Computed values

compound  case  theory  remark  electron affinity χ [eV]
MoTe2  atomically thin sheet, two layers, turned 180°, Te over a hollow  DFT-r2SCAN  -  3.87
ordered In0.5Ga0.5Se  atomically thin sheet, two layers, turned 180°, Se over In  PBE+D3  doubtful  4.78